Compound; Symmetry; System; Functional; Remark; Result
reaction MoH2Cp2(g) + 9 O2(g) → Mo(s) + 8 CO2(g) + 2 CO(g) + 6 H2(g); -; -; ωB97M(2) with measured sublimation enthalpies; the same calculation in ωB97M-V missed its lab check; heat of reaction at 298 K (ΔH) -36.79 eV
a-Ga-Zn-O (cation ratio Ga:Zn = 1:1); -; O atom (bonded to 2 Ga and 1 Zn at 1.79 to 2.11 Å), defect-free, quenched sample 5; LAK on r2SCAN geometries; "such values missed their lab check; a learned potential made the glass"; C_Q(¹⁷O) 5.33 MHz
α-cristobalite SiO2(101) with 4.9 single silanols per nm²; -; "reaction O-SiCl3* + H2O2 → O-SiCl2(OOH)* + HCl (co-reactant's ligand exchange; following O-H* + SiCl4 → O-SiCl3* + HCl; the grafted Si is bonded to one O of the surface), 1.63 nm² cell"; r2SCAN+rVV10; -; "slab HOMO energy vs. vacuum before reaction -8.24 eV; E_LUMO of the slab vs. vacuum (before the step) -1.61 eV; out-of-plane dipole moment change per cell from the starting surface to the transition state (outward positive) -0.17 e Å"
wurtzite aluminum nitride; No. 186; (S(N)–Zr(Al)) defect complex, charge 0, spin 1, about C3v symmetry, nucleus: Al with 3 N at 1.85 to 1.87 Å and 1 S at 2.19 Å, 3.77 Å from the atom with the most spin, mean of 3 alike; DD-PBE0 on HSE06 geometries; -; "quadrupole coupling constant CQ(²⁷Al) 9.69 MHz; spin-up minus spin-down electron count in the atom's Voronoi cell 0.024 electrons"
BAs (F-43m) with C replacing 1.56% of the B atoms (5.7×10²⁰ cm⁻³); -; periodic array of neutral dopants, at the undoped r2SCAN lattice, site symmetry -43m; r2SCAN meta-GGA; not checked against measurements; "average C nearest-neighbor distance 2.069 Å; off-centre displacement of carbon 0.00 Å; mean undoped-host bond length at the substitution site 2.072 Å"
o-hafnia; No. 29; (La(Hf)–H(i)) defect complex, charge +1, spin 1/2, about C1 symmetry, nucleus: La with 8 O at 2.25 to 2.91 Å and 1 H at 2.87 Å, part of the defect, 2.3 Å from the atom with the most spin; r2SCAN on HSE06 geometries; "a lower, rearranged state exists; the electron may be partly the host's own; the isotropic part lacks core polarization"; "isotropic HFCC for lanthanum-139 117 MHz; ¹³⁹La dipolar hyperfine term A_dip (A∥ = A_iso + 2A_dip) 54.8 MHz"
the aqueous oxidation of the In-P bond of In(OH)2(H2O)-PH2 (a cluster model of InP) by H2O2 with H3O⁺; -; 3 further explicit waters, etchant at 1 mol/L, its parts already together, multistep oxidation; ωB97M-V/C-PCM//B3LYP-D4; "this method missed its lab check; includes the metal's uptake of water; the metal may hold too few waters"; "Gibbs free energy of association of the separated reactants into the reactant complex at 25 °C -82.8 kJ/mol; ΔG‡(TS2) with respect to the separated reactants for In–O bond formation at 25 °C -384.7 kJ/mol; Gibbs energy of the third transition state relative to the separated reactants (In-O forms and In-P breaks, 25 °C) -374.1 kJ/mol"
amorphous In-Ga-Zn oxide (In:Ga:Zn = 1:4:1); -; "O atom (neighbours Ga at 1.89 Å (which has 4 O), Ga at 1.96 Å (4 O), Ga at 1.98 Å (4 O), Zn at 2.19 Å (4 O); 3.83 Å from the defect) at an O vacancy (charge +2; the missing O was bonded to 3 Ga; nearest metals Ga at 2.4 Å, Ga at 2.8 Å, Ga at 2.9 Å, Ga at 3.2 Å and Ga at 3.3 Å)"; r2SCAN ΔSCF; "not checked against measurements; a learned potential made the glass; includes a lasting rearrangement of the glass; without the cell's charged background, about 0.2 eV higher per unit of positive charge"; ΔBE(O 1s) relative to the O mean in the defect-free film 1.24 eV
O-covered W(110) (0.50 ML, threefold sites, 2×1); -; "surface W atom (bonded to 2 O and 10 W, and to Cl of the adsorbate; 1.1 Å below the adsorbate-free surface's top heavy atom) beside reacted SiMe3Cl (split into C3H9Si (on O) and Cl (on W)), coverage 0.88 per nm²"; r2SCAN+rVV10; other products may be lower; "shortest W–O bond 2.05 Å; W-O bond length (max) 2.10 Å; lower end of the W–W bond-length range 2.71 Å; length of the longest tungsten–tungsten bond 3.20 Å; substrate–adsorbate bond distance d(W–Cl) 2.61 Å"
orthorhombic Pmc2₁ MgZnO2 with Sb at 2.6×10²¹ cm⁻³ on 12.5% of Zn sites; -; ordered alloy, periodic array of neutral dopants, at the undoped r2SCAN lattice, site symmetry m; r2SCAN meta-GGA; "not checked against measurements; the host is distorted throughout the cell; another form is close in energy, and other methods may prefer it"; "average linear lattice strain if the cell were allowed to relax 0.970 %; fractional change in lattice parameter a upon cell relaxation -0.800 %; εb, dopant-induced strain along b with the cell relaxed 1.528 %; lattice strain Δc/c₀ at zero stress 2.182 %; Δa/a per unit doping concentration 3.66 Å³; computed change in Eg due only to the lattice strain from the dopants -0.144 eV"
surface reaction AlH3(ads) + NiCl2(ads) → AlH3Cl(ads) + NiCl(ads) on Al-terminated NiAl(100); -; -; harmonic transition-state theory on optB88-vdW//rev-vdW-DF2; the same calculation in rev-vdW-DF2 missed its lab check on barriers; "log₁₀(k1/s⁻¹), forward step, per site with θ = 1 for each adsorbed reactant, T = 200 °C 8.2; log₁₀(k1/s⁻¹), forward step, per site with θ = 1 for each adsorbed reactant, T = 300 °C 9.1; log₁₀(k1/s⁻¹), forward step, per site with θ = 1 for each adsorbed reactant, T = 400 °C 9.8; log10 of the backward rate constant in site⁻¹ s⁻¹ at 300 °C and unit coverages 8.5"
Pd(111) slab, initially bare, with F surface coverage of 22.9 atoms per square nanometre; -; removal of one surface atom as Pd(g), 0.79 nm² cell; RPBE//r2SCAN+rVV10; "not checked against measurements; a rebuilt layer, which a real surface needn't reach; an upper bound; its electronic state is in doubt; r2SCAN+rVV10's magnetism here may be an artefact"; E_removal (easiest site found, any ligands from the surface) 2.70 eV
W on Ga's site near the interface of amorphous HfO2 on amorphous InGaZnO4; -; 1.4 Å into the amorphous InGaZnO4 from interface 1; HISS; "one site in one model; one charge is only metastable; the glass itself may hold the carrier; includes a wider rearrangement of the stack"; defect level (+3/+2) above EV of a-InGaZnO4 3.94 eV
4H-silicon carbide; No. 186; (Ga(Si)–S(C)) defect complex, 4H polytype, charge 0, spin 1/2, on the hexagonal site of C and the hexagonal site of Si, about C1 symmetry, nucleus: Si with 3 C at 1.84 Å and 1 S at 2.17 Å, 3.62 Å from the atom with the most spin; PBEsol on HSE06 geometries; "may not be the lowest state of this charge; the cell is far too small for this state; sensitive to the k-mesh"; spin-up minus spin-down electron count in the atom's Voronoi cell 0.067 electrons
SiOCN glass (H atomic fraction 11%, model stoichiometry Si40O40N18C10H14); -; reaction Si-O + CH3OH → Si-OCH3 + H-O of one molecule with one Si-O bond, at one 1.62 Å bond picked as typical, with the attacked Si bonded to 2 O and 2 N, and the leaving O to 2 Si at an angle of 130° to the bond, in the product; r2SCAN+rVV10; the glass is a bond-switching model; "separation between the Si under attack and the departing O 2.22 Å; Si–O distance (attacked atom to the molecule's O) 1.65 Å; separation of the migrating hydrogen from the molecule-derived oxygen 3.19 Å; d(O_leaving–H_transferred) 0.97 Å"
β-Ga2O3; C2/m; Ti on Ga's site next to interstitial H, on the Ga site with 6 O neighbours at a mean 2.00 Å, net spin 0 μB at charge +2 and 1 μB at charge +1, in a metastable form at charge +1; DD-r2SCAN; the pair isn't bound at some charges; "configuration-coordinate difference ΔQ between the q = +2 and q = +1 equilibrium geometries 1.57 amu^½ Å; maximum ionic displacement between the +2 and +1 charge states 0.13 Å"
BSG (Si30B8O72, B:Si = 4:15); -; one HF molecule, at one cell's lowest site, centred 2.7 Å from the nearest atom of the undisturbed glass, closest contact H to O 1.73 Å, at rest; r2SCAN+rVV10; the glass is a bond-switching model; "atoms-in-molecules (AIM) net molecular charge -0.04 e; bond distance within the molecule 0.950 Å; largest shift in position of a host atom 0.08 Å; glass deformation energy E_def 0.07 eV"
a-Ga-Zn-O (cation ratio Ga:Zn = 1:5); -; O atom (of those within 4 Å) whose 1s level changes most at an O vacancy (charge +2); r2SCAN with half a core hole; "such values missed their lab check; a learned potential made the glass; some sites include a lasting rearrangement of the glass"; "mean O K-edge absorption onset over the 3 sites bonded to 3 Zn (cross-section threshold 0.25 Mb, 1 eV broadening, calibrated to the measured ZnO peak) 531.31 eV; mean O K-edge absorption onset over the 7 sites bonded to 4 Zn (cross-section threshold 0.25 Mb, 1 eV broadening, calibrated to the measured ZnO peak) 531.77 eV; E_centroid (O K-edge XAS, 528–548 eV, 1 eV broadening, calibrated to expt. ZnO peak, avg. of 29 sites) 538.90 eV; centre of gravity of the oxygen K-edge X-ray absorption from 528 to 548 eV, with 1 eV broadening and the energy scale set by the measured ZnO peak, smallest of 29 site values 538.53 eV; max E_centroid across 29 sites for O K-edge XAS (528–548 eV, 1 eV broadening, calibrated on the measured ZnO peak) 539.34 eV; site-to-site scatter of the normalized first moment of the O K-edge absorption spectrum (1σ, 29 sites) 0.20 eV"
the reactant complex of the gas-phase protolysis MoI4 + (CH3)2NNH2 → Mo(CH3N(CH3)NH)I3 + HI; -; triplet; PBE0-D3(BJ)//ωB97X-D3(BJ); not checked against measurements; enthalpy relative to the separated reactants at 298 K -89.8 kJ/mol
amorphous In-Zn oxide (In:Zn = 1:5); -; "Zn atom (with a share of the trapped electrons; neighbours O at 1.97, 1.99 and 2.07 Å; nearest metal Zn at 2.51 Å; 1.59 Å from the defect) at an O vacancy (charge 0; the missing O was bonded to 4 Zn; nearest metals Zn at 1.6 Å, Zn at 1.8 Å, Zn at 1.8 Å, Zn at 2.2 Å and Zn at 2.7 Å)"; HSE06 on r2SCAN geometries; "such values missed their lab check; a learned potential made the glass; it may ionize in a larger cell"; "⁶⁷Zn quadrupole coupling constant (C_Q) -21.8 MHz; η (EFG) 0.52"
the reaction HCOOH* → HCO* + OH* on Rh(111) precovered with 1.3 (Cp) per nm²; -; 1.57 nm² cell; r2SCAN+rVV10//rev-vdW-DF2; "the same calculation in rev-vdW-DF2 missed its lab check on clean surfaces' barriers; the slab's lower magnetic state isn't used; the clean surface's cell may differ in width"; ΔETS relative to the clean surface (gas-phase reference for both) -0.18 eV
H/Si(110) (initially one H atop each surface Si) with 1.6 × 10¹⁴ cm⁻² of added HF; -; recoil ejection of F from the surface, kick along the outward normal to the F atom, which has 1 F-Si bond to the surface and is outermost, 1.25 nm² cell at 0 K; r2SCAN meta-GGA; this method missed its lab check on differences between elements' cohesive energies; unrelaxed removal energy of neutral F (all atoms fixed) 6.57 eV
bilayer CdI2 (parallel, AbC BcA stacking); -; sites lettered from the bottom, anions in capitals; HSE06 on r2SCAN+rVV10 geometries; not checked against measurements; "VB maximum at 0.18 of the Γ-to-M segment (upper vacuum level set to zero) -6.907 eV; fraction of the VBM state localized on layer 1 from the bottom 50 %; fraction of the VBM state localized on layer 2 from the bottom 50 %; vacuum-aligned CBM at M (top-side vacuum reference) -3.704 eV; layer 1 contribution to the CBM (layers counted from the bottom) 50 %; layer 2 contribution to the CBM (layers counted from the bottom) 50 %"
dissociation of adsorbed SiH3N(CH3)2 into adsorbed SiH2N(CH3)2 and H on the Cl-covered, Si-terminated CoSi2(111) surface (9.0 Cl nm⁻²); -; 1.12 nm² cell; RPBE//rev-vdW-DF2; "the surface itself rearranges; the layer rearranges into a higher form than its reference, and a lower one may exist; may include a further rebuilding of the surface; the reactant is unbound in this method, so this means little"; intrinsic activation energy of the surface step, from the adsorbed reactant 1.95 eV